Li₂VOF₄ in Cc | r²SCAN+U | effective hole mass along a direction 2° from the a axis: 31 m₀